According to GGA-PBE, ZnGeN2 [P21/c] (remark: doubtful: it includes the strain energy of another functional's geometry) has a relative energy vs. the Pna21 polymorph of 69.32 meV atom⁻¹. At the non-SCC DFTB (tight binding) level, hexagonal silicon dioxide [P6$_{2}$22] shows a relative energy vs. the Pna21 polymorph of 1.76 meV atom⁻¹. At the r2SCAN meta-GGA level, chalcopyrite magnesium silicon nitride (remark: doubtful: it includes the strain energy of another functional's geometry) shows a relative energy vs. the Pna21 polymorph of 33.10 meV atom⁻¹.